Calculated properties

IrPd2 [I4/mmm, #139], at the lattice parameters of CoPd2 / r2SCAN / nearest-neighbor distance averaged over all atoms 2.672 Å / ⟨dNN⟩ (Ir site, 12-fold coordination) 2.684 Å
MgLa2HfO6 [R-3], on the lattice of MgLa2GeO6 / HSE06 / nearest-neighbor distance averaged over all atoms 2.044 Å / ⟨dNN⟩ (Hf site, 6-fold coordination) 2.006 Å
SrCrS2 [P4/nmm, #129], at the lattice parameters of BaCrS2 / PBEsol / nearest-neighbor distance averaged over all atoms 2.526 Å / ⟨dNN⟩ (Sr site, 14-fold coordination) 3.515 Å
V7W5 [Cmmm], on the lattice of Ta7W5 / r2SCAN / nearest-neighbor distance averaged over all atoms 2.797 Å / average V-site bond length (first coordination sphere) 2.983 Å
Sc3Ti3Rh4In6 [Amm2, #38], at the lattice parameters of Hf3Sc3Rh4In6 / r2SCAN / nearest-neighbor distance averaged over all atoms 2.795 Å / ⟨dNN⟩ (Ti site, 12-fold coordination) 3.030 Å
Ga4Se3S [Cm], +1.5% shear strain between [010] and [100] / r2SCAN+D3(BJ) / nearest-neighbor distance averaged over all atoms 2.405 Å / d_min(S–first shell) 2.344 Å / maximum first-shell bond length around sulfur 2.361 Å
ZrNi2Ge [P63/mmc], +2.4% biaxial strain in the (0001) plane, other dimensions held / r2SCAN / nearest-neighbor distance averaged over all atoms 2.535 Å / d_min(Ni–first shell) 2.478 Å / maximum first-shell bond length around nickel 2.745 Å
Mn2B [Fddd], +3% biaxial strain in the (100) plane, other dimensions held / r2SCAN / nearest-neighbor distance averaged over all atoms 2.139 Å / d_min(B–first shell) 2.091 Å / maximum first-shell bond length around boron 2.199 Å
Ti3Pd2PtGe2Si [Amm2, #38], uniaxial ε_[001] = +3%, ε⊥ = 0 / r2SCAN / nearest-neighbor distance averaged over all atoms 2.569 Å / d_min(Pd–first shell) 2.501 Å / maximum first-shell bond length around palladium 2.533 Å
hexagonal NbB2, +4.5% [11-20]/[0001] shear strain / r2SCAN / nearest-neighbor distance averaged over all atoms 1.993 Å / d_min(B–first shell) 1.791 Å / maximum first-shell bond length around boron 1.793 Å
BaRhSbO6 [P-31c], on the lattice of BaRhBiO6 / r2SCAN / nearest-neighbor distance averaged over all atoms 2.077 Å / ⟨dNN⟩ (Sb site, 6-fold coordination) 2.024 Å
BeCN2 [I-42d], +1.5% biaxial strain in the (001) plane, other dimensions held / HSE06 / nearest-neighbor distance averaged over all atoms 1.350 Å / d_min(C–first shell) 1.220 Å / maximum first-shell bond length around carbon 1.220 Å
Ba3Nb2O8 [R-3m, #166], at the lattice parameters of Sr3Nb2O8 / HSE06 / nearest-neighbor distance averaged over all atoms 1.968 Å / average Ba-site bond length (first coordination sphere) 2.580 Å
Hg3Sn3Se4Te2 [C2/m, #12], at the lattice parameters of Pb3Sn3Se4Te2 / r2SCAN / nearest-neighbor distance averaged over all atoms 2.913 Å / ⟨dNN⟩ (Hg site, 6-fold coordination) 3.115 Å
HfPdAu [I4mm, #107], at the lattice parameters of HfPdCu / r2SCAN / nearest-neighbor distance averaged over all atoms 2.749 Å / ⟨dNN⟩ (Au site, 10-fold coordination) 2.774 Å
YSc2S3 [P-3m1, #164], uniaxial ε_[11-20] = -3%, ε⊥ = 0 / r2SCAN / nearest-neighbor distance averaged over all atoms 2.599 Å / d_min(S–first shell) 2.576 Å / maximum first-shell bond length around sulfur 2.739 Å
CaGa4O7 [C2/c], +1.5% shear strain between [100] and [010] / r2SCAN / nearest-neighbor distance averaged over all atoms 1.872 Å / d_min(O–first shell) 1.808 Å / maximum first-shell bond length around oxygen 1.889 Å
SrCu2O3 [Cmmm], +2.4% shear strain between [001] and [010] / r2SCAN / nearest-neighbor distance averaged over all atoms 2.016 Å / d_min(O–first shell) 1.895 Å / maximum first-shell bond length around oxygen 1.967 Å
Ba2SnSb2 [Immm, #71], at the lattice parameters of Ba2SnBi2 / r2SCAN / nearest-neighbor distance averaged over all atoms 3.356 Å / ⟨dNN⟩ (Sb site, 9-fold coordination) 3.529 Å
NaNbS2 [P-6m2, #187], (0001)-plane biaxial strain: -3%, cell clamped out of plane / HSE06 / nearest-neighbor distance averaged over all atoms 2.536 Å / d_min(S–first shell) 2.462 Å / maximum first-shell bond length around sulfur 2.462 Å
Zr3Fe2Cu [Cmmm, #65], (001)-plane biaxial strain: +2%, cell clamped out of plane / r2SCAN / nearest-neighbor distance averaged over all atoms 2.758 Å / d_min(Cu–first shell) 2.802 Å / maximum first-shell bond length around copper 3.285 Å
GeBr3 [R-3, #148], at the lattice parameters of SiBr3 / HSE06+D3 / nearest-neighbor distance averaged over all atoms 2.284 Å / ⟨dNN⟩ (Ge site, 4-fold coordination) 2.324 Å
BaGa2P2O7 [R32, #155], at the lattice parameters of BaGa2B2O7 / HSE06 / nearest-neighbor distance averaged over all atoms 1.729 Å
VPt [Pm-3m, #221], at the lattice parameters of TiPt / r2SCAN / nearest-neighbor distance averaged over all atoms 2.740 Å / ⟨dNN⟩ (V site, 8-fold coordination) 2.740 Å